Simulation summary

formula; case; method; remark; result
(2×1)-reconstructed Si(100) surface with each dimer capped by one OH and one H and all OH on the same side of the row; "band of the antisymmetric deformation of CH3 bonded to N (the higher in wavenumber of 2 such; 3 modes per cell) at the reacting site after the step O-H* + Hf(NEtMe)4 → O-Hf(NEtMe)3* + HNEtMe, supercell cross-section 1.2 nm²"; DFT (PBEsol); "not checked against measurements; the product may have lower forms"; out-of-plane IR intensity per cell 7.0 km/mol
OH-terminated α-cristobalite SiO2(101) with 4.9 single Si-OH groups per nm²; "band of the bend of OH bonded to Hf and Si (mixed with the bend of OH bonded to Si; motion of the slab's own bonds; the higher in wavenumber of 2 such; 2 modes per cell) at the reacting site before the step Hf-O-H* + SiCl4 → Hf-O-SiCl3* + HCl (earlier: HfCl4 binds at O-H and loses Cl as HCl, then H2O replaces the grafted group's Cl with OH, releasing HCl (three times)), supercell cross-section 1.6 nm²"; DFT (PBEsol); "not checked against measurements; rough, from few k-points"; IR intensity per cell summed over both in-plane directions 430 km/mol